O3SeSi2 (C2) was studied in DFT-LDA (remark: doubtful: it includes the strain energy of another functional's geometry), where its SiO2–SiSe2 mixing energy (I-42d endmembers as reference) equals 80.11 meV atom⁻¹.